Rh16W7MoO48 (space group Fmmm), (100) surface by r2SCAN => surface energy 1.34 J/m2
La2CuS4 (space group P21/c), (110) surface by r2SCAN (remark: may be polar) => surface energy 0.66 J/m2
Rb3TlO3 (space group P21/c), (100) surface by r2SCAN => surface energy 0.27 J/m2
La4Ni2Ru (space group I-42d), (110) surface, treated as non-magnetic by r2SCAN => surface energy 0.76 J/m2
Mg15PdHf8O32 (space group P1), (100) surface by r2SCAN => surface energy 0.85 J/m2
Sc2Au2Sn (space group P4/mbm), (201) surface by r2SCAN+rVV10 => surface energy 1.34 J/m2
CdZn3S4 (space group P-43m), (310) surface by r2SCAN+rVV10 => surface energy 0.87 J/m2
Cd4Te3O11(TeO3) (space group P-1), (001) surface by r2SCAN => surface energy 0.63 J/m2
Al5As3Se3 (space group Cm), (101) surface by r2SCAN => surface energy 0.70 J/m2
YPt5As (space group P4/mmm), (001) surface by r2SCAN => surface energy 1.02 J/m2
La2NiO4 (space group Cmce), (100) surface by r2SCAN+U => surface energy 1.03 J/m2
magnesium zirconate (space group R-3), (01-15) surface by r2SCAN+rVV10 => surface energy 1.47 J/m2
HoCr4Al8 (space group I4/mmm), (101) surface by r2SCAN => surface energy 1.65 J/m2
CsCl-type ZrZn, (221) surface by LDA => surface energy 2.11 J/m2
copper(II) pyroarsenate (space group C2/c), (001) surface by r2SCAN => surface energy 0.62 J/m2
Ta4NiAl (space group P4/nbm), (111) surface, treated as non-magnetic by r2SCAN => surface energy 2.81 J/m2